Simulation summary

compound & case & functional & remark & result \\
\hline
gaseous Ni(CO)3 & name: tricarbonylnickel & B2GP-PLYP-D3(BJ)//ωB97X-D3(BJ) & not checked against measurements; the double hybrid and the other functionals disagree & VIE 9.98 eV \\
short-circuited SrRuO3/PbZr0.5Ti0.5O3/SrRuO3 (001) capacitor with a tetragonal P4mm film and SrO-terminated electrodes & 17 cation planes thick, ending in (Zr,Ti)O2, ordered alloy, cubic perovskite SrRuO3 strained to fit the film, abrupt single-domain model & r²SCAN+rVV10 & the same calculation in HSE06 missed its lab check; sensitive to spin; a band edge is near the Fermi level in r2SCAN+rVV10, so carriers may spill into the film & electron Schottky barrier height with polarization pointing away from the interface 2.23 eV; Schottky barrier for electrons Φ_Bn (P toward the contact) 0.17 eV; E_F − E_V at the interface that the polarisation points away from 0.61 eV; hole Schottky barrier height with polarization pointing toward the interface 2.67 eV \\
(0001) face of AlN with three quarters of its outermost aluminum atoms bound to NH2 and the remainder to NH3 & C atom (in C4HF5; bonded to 2 F and C) of reacted hexafluorobutadiene (split into C4HF5 (with H from the slab, on N) and F (with no bond to the surface)), coverage 1.00 × 10¹⁴ cm⁻² & HSE06 ΔSCF on r²SCAN+rVV10 geometries & not checked against measurements; the slab has an unscreened polarization field; other products may be lower & C 1s BE shift (reference: C attached to C and 2 F in C4F6 vapor) -2.84 eV \\
wurtzite ZnO co-doped with Li (16.7% of cation sites) and In (16.7% of cation sites) & 0 GPa, Zn32Li8In8O48 quasirandom supercell, single configuration, one polar domain & r²SCAN+rVV10 & - & clamped-ion e33 -0.47 C/m²; e33^int 2.69 C/m²; clamped-ion elastic constant C33 279 GPa \\
H-ended Si(110), one H bonded to each top-layer Si atom & reaction Si-H* + MoO2Cl2 → Si-MoO2Cl* + HCl (ligand exchange on a hydrogen-ended surface), 1.25 nm² slab cell & r²SCAN+rVV10 & - & Mo-Si bond length of the newly formed bond in the product 2.57 Å \\
slab of Pca2_1 Hf0.5Zr0.5O2(111) in contact on both sides with the (111) surface of short-circuited nickel electrodes & cation-ordered monodomain film of 6 cation layers, fcc Ni electrodes strained to the film lattice, sharp interfaces, P relative to cubic fluorite, layer index increasing along P & r²SCAN+rVV10 & not checked against measurements & out-of-plane polar offset Δz(cation–anion) at cation plane 1 0.15 Å; out-of-plane polar offset Δz(cation–anion) at cation plane 2 0.17 Å; out-of-plane polar offset Δz(cation–anion) at cation plane 3 0.17 Å; out-of-plane polar offset Δz(cation–anion) at cation plane 4 0.17 Å; out-of-plane polar offset Δz(cation–anion) at cation plane 5 0.17 Å; out-of-plane polar offset Δz(cation–anion) at cation plane 6 0.20 Å \\
Y2Si2O7 in non-crystalline form & reaction Y-O + H2O → Y-OH + H-O of one molecule with one Y-O bond, at one 2.19 Å bond picked as typical, with the attacked Y bonded to 7 O, and the leaving O to 1 Si and 2 Y at angles of 108° and 141° to the bond, in the product & r²SCAN+rVV10 & a learned potential made the glass; other bonds change too; the attacked bond doesn't fully break & q_Bader(attacked Y) 2.29 e; QTAIM charge of the leaving O atom -1.47 e; q_Bader(O of the molecule) -1.32 e; Bader charge on the transferred H atom 0.66 e \\
p-OSG (SiCOH) with 2 CH3 per 3 Si (cell composition Si27C18O45H54) & one Ne atom, lowest-energy interstitial site of one cell, centre 2.69 Å from the nearest pristine host atom, shortest contact with the host Ne···H 2.75 Å & r²SCAN+rVV10 & not checked against measurements; the glass is a bond-switching model & binding energy of the dissolved species in the host (free gas as zero, negative if bound) -0.12 eV; ΔZPE of dissolution 0.01 eV \\